Computed values

Crystal	Space group	Theory	Δ_SO [eV]	Spin splitting of the valence band [meV]	Spin splitting of the conduction band [meV]	k-linear conduction-band spin-splitting coefficient [eV Å]
ZrTiPd2Sn2	Pm, no. 6	r2SCAN + spin-orbit coupling	0.11	0.00	0.00	0.12